DFT results

1. 4H-silicon carbide (P63mc, No. 186), substitutional chromium impurity at the silicon site, 4H polytype, charge -2, spin 2, on the quasi-cubic site of Si, about C3v symmetry, nucleus: C with 4 Si at 1.87 to 1.92 Å, 4.8 Å from the atom with the most spin, mean of 3 alike: r²SCAN on HSE06 geometries (remark: in a test radical the isotropic part was over 25% off the all-electron value) carbon-13 contact hyperfine coupling 2.05 MHz, anisotropic ¹³C HFC A_aniso (A∥ = A_iso + 2A_aniso) 0.21 MHz
2. carbon (Fd-3m, No. 227), substitutional fluorine, charge -2, spin 1/2, about Cs symmetry, nucleus: C with 4 C at 1.48 to 1.56 Å, 1.48 Å from the atom with the most spin, mean of 2 alike: r²SCAN on HSE06 geometries (remark: in a test radical the isotropic part was over 25% off the all-electron value) carbon-13 contact hyperfine coupling -22.1 MHz, anisotropic ¹³C HFC A_aniso (A∥ = A_iso + 2A_aniso) 1.08 MHz